DFT (r2SCAN) run on Ag3Pd4 (Immm, no. 71) finished: enthalpy of formation = -0.05 eV per atom
HSE06+D3 run on AlInCu2S4 (I-4, no. 82) finished: enthalpy of formation = -0.79 eV per atom
r2SCAN+rVV10 run on TiBa7N6 (Pbcn, no. 60) finished: shear modulus G = 24 GPa, E = 64 GPa
DFT (r2SCAN) run on RuNiS4(010) (P21/c, no. 14) finished: specific surface energy = 0.85 J m-2
DFT (r2SCAN) run on Ba2B2O5 (P21/c) finished: enthalpy of formation = -2.97 eV per atom
DFT (r2SCAN) run on Ga4Ni4Y3 (Immm, no. 71) finished: average volume per atom = 17.5 Å³ per atom
DFT (r2SCAN) run on Zr8ZnN4 (I4/m, no. 87), silicon at an interstitial site finished: E_bind (single Si interstitial) = -0.14 eV, excess volume of the cell with one added Si atom over the pristine cell = 18.6 Å3, net spin moment change of the simulation cell after inserting one silicon atom = 0.00 Bohr magnetons
HSE06+D3 run on GaMg2AgTe4 (I-42m, no. 121) finished: computed band gap Eg = 2.33 eV